An O atom (bonded to 1 In and 2 Zn; 3.10 Å from the defect) at interstitial H (charge +1; as a hydroxyl; nearest metals In at 2.6 Å, In at 2.7 Å, Zn at 3.0 Å, Zn at 3.6 Å and Zn at 3.8 Å) in amorphous InGaZnO4 of low density (4.75 g/cm³) was studied in LAK on r²SCAN geometries (remark: such values missed their lab check; a learned potential made the glass), where its quadrupole coupling C_Q of ¹⁷O equals 4.55 MHz.